PBEsol on HSE06 geometries run on gallium nitride GaN, Ga-site Au, charge 0, spin 1, about Cs symmetry, nucleus: Ga with 4 N at 1.94 to 1.95 Å, 3.23 Å from the atom with the most spin (remark: the ground state is unsure) finished: CQ(⁶⁹Ga) = 5.84 MHz, integrated spin magnetization in the atom's Voronoi volume = 0.004 electrons
DD-PBE0 on HSE06 geometries run on beta-Ga2O3 in C2/m, S on O's site next to a vacancy of O, charge +1, spin 1/2, on the O site with 3 Ga at a mean 1.91 Å and the O site with 3 Ga at a mean 1.91 Å, about C1 symmetry, nucleus: Ga with 5 O at 1.90 to 2.05 Å, 3.43 Å from the atom with the most spin (remark: this charge is never the stable one) finished: CQ(⁶⁹Ga) = 27.8 MHz, integrated spin magnetization in the atom's Voronoi volume = 0.106 electrons